Simulation summary

| Crystal | Space group | System | Functional | Remark | Result |
|---|---|---|---|---|---|
| tetragonal MoAl₄ | I4/m | (110) surface plane, film thickness 9.3 Å | HISS | - | density of states N(E) averaged over approximately EF ± 0.2 eV 0.439 states/eV per atom |
| orthorhombic HfTi₅In₆ | Immm | (001) surface plane, film thickness 19.0 Å | MVS | - | density of states N(E) averaged over approximately EF ± 0.2 eV 0.894 states/eV per atom |
| Ti₂CF₂ | - | freestanding sheet | GGA-PBEsol | - | density of states N(E) averaged over approximately EF ± 0.4 eV 0.329 states/eV per atom |
| Ta8V3Mo | I4mm | - | GGA-PBEsol | - | density of states N(E) averaged over approximately EF ± 0.4 eV 1.333 states/eV per atom; arithmetic mean of the Voigt and Reuss shear moduli 63.43 GPa; isotropic Young's modulus in the Voigt–Reuss–Hill (VRH) scheme 172.7 GPa; maximum zone-centre vibrational frequency of the computational cell 235.2 1/cm; energy relative to the composition-weighted average of Ta₂Mo and Ta₂V in their P4/mmm forms 0.684 meV per atom; isotropic Poisson ratio (VRH) 0.361 |
| rhombohedral Zr₂AlN | R3̄m | - | optB88-vdW | - | density of states N(E) averaged over approximately EF ± 0.4 eV 0.391 states/eV per atom |
| monoclinic CaZrP₂O₈ | C2/m | - | GGA-PBEsol | - | arithmetic mean of the Voigt and Reuss shear moduli 44.84 GPa; isotropic Young's modulus in the Voigt–Reuss–Hill (VRH) scheme 110.1 GPa; isotropic Poisson ratio (VRH) 0.227; aggregate compressional wave velocity VP 6.135 km/s; S-wave velocity of the polycrystalline material 3.644 km/s; θD^el 508.8 K |
| orthorhombic Ca₅Si₂Bi | Fmmm | neutral Ca self-interstitial, 32-atom supercell, referenced to the pure elements | r2SCAN+SOC | doubtful: it includes the strain energy of another functional's geometry | formation energy 2.9 eV |
| CaMn3V4O12 | Im-3 | S substituting for O, 1 in 24 | r2SCAN+rVV10 | - | density of states N(E) averaged over approximately EF ± 0.4 eV 0.282 states/eV per atom; spin polarisation near the Fermi level 99.86 %; net spin magnetic moment per cell 38 Bohr magnetons; max. atomic spin moment ms 3.870 Bohr magnetons |